First-principles data

## bare Cu(111) vs. β-Si3N4(0001), σ(OH) = 6.0 nm⁻², σ(NH) = 6.0 nm⁻², initial uptake of HfI4 with no inhibitor, p_precursor = 10 Pa
transition-state theory on optB88-vdW//r2SCAN+rVV10 (no better than guessing on published processes) results
remark: r2SCAN+rVV10 missed its lab check on sticking probabilities; first steps on ideal surfaces, not a film's selectivity; the slab has a lower form; this approach missed its lab check on selectivity; uptake on Cu(111) may be too high; uptake on hydroxylated Si3N4 may be too low
lg of the uptake rate on Cu(111) relative to that on hydroxylated Si3N4, at 250 °C: 4.4
lg of the uptake rate on Cu(111) relative to that on hydroxylated Si3N4, at 350 °C: 3.7